Simulation summary

A nanosheet of MoTe2 (biaxial in-plane strain ε = -1%) was studied in Stillinger-Weber (force field), where its strain energy Es equals 2.500 meV atom⁻¹ and its mean normal membrane stress (tension positive) equals -1.107 N/m.

Hf2Ge in I4/mcm (biaxially strained by +2% in the (001) plane, cell otherwise fixed) was studied in MACE-MPA-0 (machine-learned potential), where its strain energy Es equals 15.50 meV atom⁻¹ and its direction-averaged in-plane stress σip (positive for tension) equals 6.107 GPa.

BeSO4 in I-4 (-1% [110] uniaxial strain) was studied in MACE-MPA-0 (machine-learned potential), where its strain energy Es equals 0.196 meV atom⁻¹ and its uniaxial stress (+ tensile, − compressive) equals -0.501 GPa.

Within MACE-MPA-0 (machine-learned potential), NiPtCd2Al8 in P2/m (ε_biax = +1.5% in the (001) plane) is found to have a strain energy Es of 3.410 meV atom⁻¹ and a direction-averaged in-plane stress σip (positive for tension) of 1.983 GPa.

Within DFT (LDA), rock-salt LiF (-0.8% [001] uniaxial strain) is found to have a strain energy Es of 0.346 meV atom⁻¹ and a uniaxial stress (+ tensile, − compressive) of -1.175 GPa.

CoNiB2 in P21/m (ε = -2.4% along [001], all other strain components zero) was studied in DFT-PBEsol (remark: doubtful), where its strain energy Es equals 7.305 meV atom⁻¹.

Within BLYP, zinc-blende ZnS (biaxially strained by +3% in the (001) plane, cell otherwise fixed) is found to have a strain energy Es of 14.04 meV atom⁻¹ and a direction-averaged in-plane stress σip (positive for tension) of 3.572 GPa.

Mg5Cd2O7 in C2/m (biaxially strained by -3% in the (001) plane, cell otherwise fixed) was studied in PET-OMat-S (machine-learned potential), where its strain energy Es equals 22.30 meV atom⁻¹ and its direction-averaged in-plane stress σip (positive for tension) equals -11.72 GPa.

A sheet of CoVS2Br2 (+1.5% biaxial strain in its plane) was studied in PET-OMat-S (machine-learned potential), where its strain energy Es equals 2.915 meV atom⁻¹ and its mean normal membrane stress (tension positive) equals 1.160 N/m.

InGaZnO4 in R3m (ε_biax = -0.75% in the (0001) plane) was studied in DFT-PBE, where its strain energy Es equals 1.108 meV atom⁻¹ and its direction-averaged in-plane stress σip (positive for tension) equals -1.966 GPa.

PtCrO2 in C2/m (+1.5% uniaxial strain along [001]) was studied in SevenNet-l3i5 (machine-learned potential) (remark: doubtful), where its strain energy Es equals 1.953 meV atom⁻¹ and its uniaxial stress (+ tensile, − compressive) equals 3.824 GPa.

Within PET-MAD-S 1.6 (machine-learned potential), Al4P2AsSb in Pmm2 (+1.5% uniaxial strain along [100]) is found to have a strain energy Es of 1.556 meV atom⁻¹ and a uniaxial stress (+ tensile, − compressive) of 1.432 GPa.